Simulation summary

Calculations on CsRbSn2O3 (R-3m) with DFT-LDA yield an average volume per atom of 23.4 Å3/atom.